Calculated properties

NH2NH adsorbed on Mo(110)
functional: RPBE//rev-vdW-DF2
remark: the same calculation in rev-vdW-DF2 missed its lab check
formation energy (reference species: NH3(g), H2(g)): 0.56 eV

CHCHC adsorbed on Si-terminated PtSi(011) (axes b < a < c)
functional: optB88-vdW//rev-vdW-DF2
remark: the same calculation in rev-vdW-DF2 missed its lab check
formation energy (reference species: CH4(g), H2(g)): 4.80 eV

interstitial F in amorphous InGaZnO4 of low density (5.53 g/cm³), at a site where it rests at charge -1 as a fluoride ion, with F bonded to Zn at 2.02 Å, In at 2.31 Å, Fermi level at the conduction band minimum, against ½F2
functional: HSE
remark: a learned potential made the glass; not checked against measurements; one site in one model
E^f (q = -1): -3.88 eV

CCHC(CC)CHCHCC on O-precovered Ru(0001) (7.9 O/nm²), A = 1.02 nm²
functional: optB88-vdW//rev-vdW-DF2
remark: the same calculation in rev-vdW-DF2 missed its lab check on clean surfaces
formation energy (reference species: CH4(g), H2(g)): 13.19 eV
E_ads − E_ads(clean surface), positive if weaker: 2.98 eV

CH3NHCH2C/Ni(111)
functional: optB88-vdW//rev-vdW-DF2
remark: the same calculation in rev-vdW-DF2 missed its lab check
E_f [CH4(g)/NH3(g)/H2(g) reference]: 2.50 eV

self-trapped holes (a peroxide at charge +2) in amorphous In-Ga oxide (In:Ga = 1:1), on atoms within a few Å of an O site at the top of the valence band, originally bonded to Ga at 1.85 Å, In at 2.02 Å, In at 2.22 Å, Fermi level at the conduction band minimum, against the perfect film
functional: DD-PBE0
remark: a learned potential made the glass; not checked against measurements, and a related check on crystals missed; one site in one model
E^f (q = +2): 3.50 eV

CCHCHCO adsorbed on Rh(211)
functional: RPBE//rev-vdW-DF2
remark: the same calculation in rev-vdW-DF2 missed its lab check
E_f [CH4(g)/H2O(g)/H2(g) reference]: 5.87 eV

Mo(NH3)(CO)6 adsorbed on Mo/N-terminated β-Mo2N(001)
functional: RPBE//rev-vdW-DF2
remark: the same calculation in rev-vdW-DF2 missed its lab check
formation energy E_f with respect to solid molybdenum and gaseous CH4, H2O, NH3 and H2: 12.10 eV